Task: estimate the RPBE//rev-vdW-DF2 result for the surface reaction AlCl3* + NiCl2* ⟶ AlCl4* + NiCl* on the Al/Ni-terminated NiAl(110) slab (remark: this method puts whole depositions too far uphill).
Answer: ΔEr (each adsorbed species calculated separately) 0.40 eV